compound	symmetry	theory	result
Na6Cu9(PO4)8	P-1	r2SCAN	formation energy -1.91 eV per atom
Sc2InGa	P4/mmm	r2SCAN	resistivity times mean free path along worst axis 19.3 ×10⁻¹⁶ Ω m²
C8H13NO3S	P21	r2SCAN+rVV10	electrons per atom (filled shells, N 2p) 3.7; band centre from the valence band top (filled shells, N 2p) -4.82 eV; electrons per atom (filled shells, S 3p) 4.0; band centre from the valence band top (filled shells, S 3p) -2.06 eV
AlBiTe3	#11	r2SCAN+rVV10	formation energy -0.30 eV per atom
O8TiV3	#9	HSE06	theoretical least direct gap 2.31 eV
As2MgSe4	#12	r2SCAN	volume 23.6 Å³ per atom
Br2Hg	#164	r2SCAN+rVV10	hole mass (in the ab plane) 0.92 m_e; hole mass (along c) 2.2 m_e
CaCl2N2Sr3	#8	r2SCAN + spin-orbit coupling	r2SCAN gap with the coupling 2.28 eV
Cs2TiO(P2O7)	Pnma	HSE06	theoretical band gap 5.64 eV
Y2PdCu3Al4	P-4m2	r2SCAN	mean Bader charge (Y) 1.70 e; mean Bader charge (Pd) -2.05 e; mean Bader charge (Cu) -2.01 e; mean Bader charge (Al) 1.17 e
AuPt2Zr	#139	r2SCAN	field gradient Vzz (Zr) -2.98 ×10²¹ V/m²; field gradient's asymmetry (Zr) 0.00; quadrupole coupling size (Zr) 12.7 MHz; highest NQR line (Zr) 3.81 MHz
B4RuW	#187	r2SCAN	states at the Fermi level per eV per atom of its element (W 5d) 0.70; states at the Fermi level per eV per atom of its element (Ru 4d) 0.73; states at the Fermi level per eV per atom of its element (B 2p) 0.12